Computed values

PtTiBa [P4/nmm]
functional: r²SCAN
density of states within about 0.4 eV of the Fermi energy: 1.082 states/eV per atom

Pd6BaGe4 [P-6m2], Zn atom occupying a Ge lattice site (Zn_{Ge}) (9-fold site), on 1 of 12 sublattice sites
functional: SG4
density of states within about 0.4 eV of the Fermi energy: 0.416 states/eV per atom

TiZrHfN3 [P2/m], neutral Ti vacancy defect (Vac_{Ti}) (site 1 of 2), 24-atom supercell
functional: LDA
density of states within about 0.4 eV of the Fermi energy: 0.310 states/eV per atom

L10 AuCu [P4/mmm], In substituting for Au, 1 in 16
functional: HSE06
remark: doubtful: it relaxed to a cell whose proportions differ from the given one's by over 8%
density of states within about 0.4 eV of the Fermi energy: 0.241 states/eV per atom

BiSnAuAg4Sb [I212121]
functional: LDA
density of states within about 0.4 eV of the Fermi energy: 0.363 states/eV per atom

ScHf6N8 [Fm-3m], neutral O interstitial, 30-atom cell
functional: MVS
density of states within about 0.4 eV of the Fermi energy: 0.134 states/eV per atom

W2As3 [C2/m]
functional: HSE06
density of states within about 0.4 eV of the Fermi energy: 0.254 states/eV per atom

ordered Hf0.5Ti1.5CSi [Pm]
functional: TM
density of states within about 0.4 eV of the Fermi energy: 0.447 states/eV per atom

GaCa4P [P4/mmm]
functional: WC
density of states within about 0.4 eV of the Fermi energy: 0.491 states/eV per atom

Pd4CaSr2Sb3 [C222], In atom occupying a Pd lattice site (In_{Pd}) (site 2 of 3), on 1 of 12 sublattice sites
functional: HSE06
density of states within about 0.4 eV of the Fermi energy: 0.319 states/eV per atom

IrSc6Te2 [P31m], Cl atom occupying a Te lattice site (Cl_{Te}), on 1 of 12 sublattice sites
functional: LDA
density of states within about 0.4 eV of the Fermi energy: 1.021 states/eV per atom

SrNiSi2 [R-3m]
functional: LDA
density of states within about 0.4 eV of the Fermi energy: 0.367 states/eV per atom